First-principles data

- Sr2CaWN4 (space group Pmn21): r2SCAN meta-GGA powder d 4.83 pm/V, largest d with pump and harmonic polarised alike 7.65 pm/V, Miller ratio 0.101 pm/V
- AuBaCaSb (space group F-43m): r2SCAN meta-GGA powder d 113 pm/V, largest d with pump and harmonic polarised alike 154 pm/V, refractive index 4.388, Miller ratio 0.019 pm/V
- GeAs4Se8 (space group F-43m): r2SCAN meta-GGA powder d 44.0 pm/V, largest d with pump and harmonic polarised alike 60.2 pm/V, refractive index 3.718, Miller ratio 0.021 pm/V
- Ga9O2S13Tl3 (space group P-6): r2SCAN meta-GGA powder d 5.11 pm/V, largest d with pump and harmonic polarised alike 7.41 pm/V, Miller ratio 0.057 pm/V
- defect chalcopyrite Ga2Te4Zn (space group I-4): r2SCAN meta-GGA powder d 84.1 pm/V, largest d with pump and harmonic polarised alike 115 pm/V, Miller ratio 0.160 pm/V
- AsPS3 (space group Ima2): r2SCAN meta-GGA powder d 12.0 pm/V, largest d with pump and harmonic polarised alike 29.3 pm/V, Miller ratio 0.199 pm/V
- MoO33Ta12 (space group C2): r2SCAN meta-GGA powder d 0.57 pm/V, largest d with pump and harmonic polarised alike 0.78 pm/V, Miller ratio 0.013 pm/V
- AgCr2O8Y (space group I-4): r2SCAN meta-GGA powder d 17.7 pm/V, largest d with pump and harmonic polarised alike 24.2 pm/V, Miller ratio 0.171 pm/V
- Cd3Te4Zn (space group I-42m): r2SCAN meta-GGA powder d 54.9 pm/V, largest d with pump and harmonic polarised alike 75.1 pm/V, Miller ratio 0.191 pm/V
- langasite-type Ga5GeLa3O14: r2SCAN meta-GGA powder d 1.63 pm/V, largest d with pump and harmonic polarised alike 2.36 pm/V, Miller ratio 0.074 pm/V
- MoSe8W3 (space group P-6m2): r2SCAN meta-GGA powder d 4.10 pm/V, largest d with pump and harmonic polarised alike 5.94 pm/V, Miller ratio 0.003 pm/V
- LaO6PtSb (space group P312): r2SCAN meta-GGA powder d 2.79 pm/V, largest d with pump and harmonic polarised alike 4.04 pm/V, Miller ratio 0.064 pm/V